EuNiSbH (P3m1); DFT-r2SCAN; Fermi-level density of states g(E_F) in the presence of SOC: 0.88 per eV per atom
LaAcPd2P2 (P-3m1); DFT-r2SCAN; Fermi-level density of states g(E_F) in the presence of SOC: 0.14 per eV per atom
hexagonal La2 Mg6 Sn3 (P6̄2m); DFT-r2SCAN; Fermi-level density of states g(E_F) in the presence of SOC: 0.17 per eV per atom
cubic Al1 Co1 Ga1 Ir1 (F4̄3m); DFT-r2SCAN; Fermi-level density of states g(E_F) in the presence of SOC: 0.24 per eV per atom
Mg14ZrSn (Amm2); DFT-r2SCAN; Fermi-level density of states g(E_F) in the presence of SOC: 0.44 per eV per atom
orthorhombic Bi2 Ca3 In1 N1 (Immm); r²SCAN+rVV10; Fermi-level density of states g(E_F) in the presence of SOC: 0.11 per eV per atom
orthorhombic Cd2 O8 Ru1 U1 (Cmmm); DFT-r2SCAN; Fermi-level density of states g(E_F) in the presence of SOC: 0.16 per eV per atom
monoclinic Ca8 Cu1 Pt2 (Cm); DFT-r2SCAN; Fermi-level density of states g(E_F) in the presence of SOC: 0.70 per eV per atom; SOC-corrected cohesive energy: 3.20 eV/atom